Computed values

According to a calculation of masses (PBEsol's bands fitted to HSE06's, without spin-orbit coupling), LiSi7S (space group P-3m1) (carriers: electrons) has a m<sub>e</sub>* (HSE06, lightest direction) of 0.25 mₑ, an effective mass m* of electrons along the axis of largest mass from the HSE06 hybrid functional of 14.2 mₑ, a HSE06 electron DOS mass of 2.07 mₑ, an assured electron density-of-states effective mass (HSE06) of 2.07 mₑ, a HSE06 conduction-band complexity factor of 13.5 and an assured HSE06 conduction-band complexity factor of 13.5. According to a calculation of masses (PBEsol's bands fitted to HSE06's, without spin-orbit coupling), LiBa<sub>2</sub>AgH<sub>6</sub> (space group #123) (carriers: electrons) has a m<sub>e</sub>* (HSE06, lightest direction) of 0.46 mₑ, an effective mass m* of electrons along the axis of largest mass from the HSE06 hybrid functional of 0.97 mₑ, a HSE06 electron DOS mass of 1.21 mₑ, an assured electron density-of-states effective mass (HSE06) of 0.66 mₑ, a HSE06 conduction-band complexity factor of 3.2 and an assured HSE06 conduction-band complexity factor of 1.5.